DFT results

Crystal & Case & Method & Remark & Result \\
\hline
2H-MoTe2 (P63/mmc) with Zr on 4.17% of the Mo sites (5.4×10²⁰ cm⁻³) & bulk layered crystal, periodic array of neutral dopants, at the undoped r2SCAN+rVV10 lattice, site symmetry mm2, no spin-orbit coupling & TASK on r2SCAN+rVV10 geometries & not checked against measurements; another form is close in energy, and other methods may prefer it & theoretical mean energy of the majority-spin in-gap impurity band above the valence band maximum 0.73 eV; theoretical bottom of the majority-spin impurity band in the band gap, measured from the valence band maximum 0.55 eV; theoretical top of the majority-spin in-gap impurity band relative to the VBM 0.82 eV; electron filling of the in-gap majority-spin dopant band 0.0 %; Zr site-projected character of the majority-spin impurity band (IB) within the bandgap 1 %; contribution of the atoms neighboring Zr to the majority-spin in-gap impurity band 6 % \\
AlSb (F-43m) with C on 1.56% of the Al sites (2.7×10²⁰ cm⁻³) & periodic array of neutral dopants, at the undoped r2SCAN+rVV10 lattice, no spin-orbit coupling & LAK on r2SCAN geometries & not checked against measurements & theoretical mean energy of the majority-spin in-gap impurity band above the valence band maximum 0.61 eV; theoretical bottom of the majority-spin impurity band in the band gap, measured from the valence band maximum 0.30 eV; theoretical top of the majority-spin in-gap impurity band relative to the VBM 0.69 eV; electron filling of the in-gap majority-spin dopant band 95 %; C site-projected character of the majority-spin impurity band (IB) within the bandgap 16 %; contribution of the atoms neighboring C to the majority-spin in-gap impurity band 49 % \\
Cd-doped 3C-SiC (F-43m) with 6.25% of the Si sites substituted (3.0×10²¹ cm⁻³) & regularly spaced neutral dopants, constrained to the pristine r2SCAN cell, no SO coupling & LAK on r2SCAN geometries & not checked against measurements; its carriers are neither clearly free nor bound; the valence band edge is ill-defined & theoretical mean energy of the majority-spin in-gap impurity band above the valence band maximum 0.13 eV; theoretical bottom of the majority-spin impurity band in the band gap, measured from the valence band maximum -0.08 eV; theoretical top of the majority-spin in-gap impurity band relative to the VBM 0.35 eV; electron filling of the in-gap majority-spin dopant band 100 %; Cd site-projected character of the majority-spin impurity band (IB) within the bandgap 16 %; contribution of the atoms neighboring Cd to the majority-spin in-gap impurity band 39 % \\
heavily doped AlAs (F-43m) with 1.56% substitution of As by O ([O] = 3.4×10²⁰ cm⁻³) & periodic dopant array, charge state q = 0, cell fixed to the undoped r2SCAN lattice, local symmetry 3m, no SOC & LAK on r2SCAN geometries & not checked against measurements & theoretical mean energy of the majority-spin in-gap impurity band above the valence band maximum 0.97 eV; theoretical bottom of the majority-spin impurity band in the band gap, measured from the valence band maximum 0.80 eV; theoretical top of the majority-spin in-gap impurity band relative to the VBM 1.02 eV; electron filling of the in-gap majority-spin dopant band 100 %; O site-projected character of the majority-spin impurity band (IB) within the bandgap 12 %; contribution of the atoms neighboring O to the majority-spin in-gap impurity band 37 % \\
2H-MoS2 (P63/mmc) with Fe on 4.17% of the Mo sites (7.7×10²⁰ cm⁻³) & bulk layered crystal, periodic array of neutral dopants, at the undoped r2SCAN+rVV10 lattice, site symmetry mm2, no spin-orbit coupling & r2SCAN on r2SCAN+rVV10 geometries & not checked against measurements; another form is close in energy, and other methods may prefer it & theoretical mean energy of the majority-spin in-gap impurity band above the valence band maximum 0.59 eV; theoretical bottom of the majority-spin impurity band in the band gap, measured from the valence band maximum 0.32 eV; theoretical top of the majority-spin in-gap impurity band relative to the VBM 0.84 eV; electron filling of the in-gap majority-spin dopant band 0.0 %; Fe site-projected character of the majority-spin impurity band (IB) within the bandgap 36 %; contribution of the atoms neighboring Fe to the majority-spin in-gap impurity band 32 % \\